ordered Mg<sub>0.5</sub>Zn<sub>0.5</sub>O (No. 156) by r2SCAN+D4 → CBM effective mass 0.32 mₑ